Simulation summary

amorphous-phase InGaZnO4, O atom (bonded to 1 In, 1 Ga and 1 Zn; to 2 In and 1 Ga without the defect; 2.49 Å from the defect) at interstitial H (charge -1; as H on metal; nearest metals In at 1.8 Å, In at 1.8 Å, Ga at 2.7 Å, Ga at 3.1 Å and In at 3.2 Å)
functional: HSE06 on r²SCAN geometries
remark: such values missed their lab check; a learned potential made the glass; usually not the lowest form at this charge
quadrupole coupling C_Q of ¹⁷O: 4.59 MHz

amorphous phase of In-Ga-Zn-O with 2:1:1 cation stoichiometry, O atom (bonded to 1 In and 2 Ga; 3.40 Å from the defect) at interstitial H (charge -1; as a hydroxyl; nearest metals Zn at 2.5 Å, Zn at 2.6 Å, In at 2.6 Å, In at 2.8 Å and Ga at 2.8 Å)
functional: LAK on r²SCAN geometries
remark: such values missed their lab check; a learned potential made the glass; metals trap two of the electrons, and in HSE06 such forms are almost never as stable as charge +1; includes a lasting rearrangement of the glass
quadrupole coupling C_Q of ¹⁷O: 5.41 MHz

amorphous In-Ga-Zn oxide (In:Ga:Zn = 1:1:4), O atom (bonded to 1 In, 1 Ga and 1 Zn; 2.87 Å from the defect) at interstitial H (charge -1; as a hydroxyl; nearest metals Zn at 2.2 Å, Zn at 2.3 Å, In at 2.5 Å, Zn at 2.7 Å and Zn at 2.9 Å)
functional: HSE06 on r²SCAN geometries
remark: such values missed their lab check; a learned potential made the glass; metals trap two of the electrons, and in HSE06 such forms are almost never as stable as charge +1; includes a lasting rearrangement of the glass
quadrupole coupling C_Q of ¹⁷O: 4.94 MHz

amorphous-phase Ga2O3, O atom (bonded to 3 Ga; 3.15 Å from the defect) at an O vacancy (charge +2; the missing O was bonded to 3 Ga; nearest metals Ga at 2.6 Å, Ga at 2.8 Å, Ga at 2.8 Å, Ga at 3.0 Å and Ga at 3.2 Å)
functional: LAK on r²SCAN geometries
remark: such values missed their lab check; a learned potential made the glass
quadrupole coupling C_Q of ¹⁷O: 5.44 MHz

amorphous In-Zn oxide (In:Zn = 1:3), O atom (bonded to 3 In and 1 Zn at 2.07 to 2.18 Å), defect-free, quenched sample 4
functional: r²SCAN with semicore states
remark: such values missed their lab check; a learned potential made the glass
quadrupole coupling C_Q of ¹⁷O: 3.18 MHz

amorphous phase of In-Ga-Zn-O with 2:2:1 cation stoichiometry, O atom (bonded to 2 In and 1 Ga; 3.55 Å from the defect) at interstitial H (charge -1; as a hydroxyl; nearest metals In at 2.6 Å, In at 2.8 Å, In at 2.9 Å, Ga at 3.0 Å and In at 3.1 Å)
functional: r²SCAN
remark: such values missed their lab check; a learned potential made the glass; the structure isn't a minimum in HSE06; metals trap two of the electrons, and in HSE06 such forms are almost never as stable as charge +1; includes a lasting rearrangement of the glass
quadrupole coupling C_Q of ¹⁷O: 6.16 MHz
field-gradient asymmetry η: 0.36

amorphous phase of In-Ga-Zn-O with 2:1:3 cation stoichiometry, O atom (bonded to 3 In and 1 Zn; 2.89 Å from the defect) at interstitial H (charge -1; as a hydroxyl; nearest metals Zn at 2.5 Å, Zn at 2.5 Å, Zn at 2.6 Å, In at 2.7 Å and In at 2.7 Å)
functional: HSE06 on r²SCAN geometries
remark: such values missed their lab check; a learned potential made the glass; metals trap two of the electrons, and in HSE06 such forms are almost never as stable as charge +1; includes a lasting rearrangement of the glass
quadrupole coupling C_Q of ¹⁷O: 3.66 MHz

amorphous phase of In-Ga-Zn-O with 3:1:2 cation stoichiometry, O atom (bonded to 1 In, 1 Ga and 1 Zn at 1.85 to 2.06 Å), no defects, quench #3
functional: LAK on r²SCAN geometries
remark: such values missed their lab check; a learned potential made the glass
quadrupole coupling C_Q of ¹⁷O: 4.74 MHz

amorphous phase of In-Ga-Zn-O with 10:1:1 cation stoichiometry, O atom (bonded to 4 In at 2.13 to 2.24 Å), no defects, quench #4
functional: LAK on r²SCAN geometries
remark: such values missed their lab check; a learned potential made the glass
quadrupole coupling C_Q of ¹⁷O: -0.87 MHz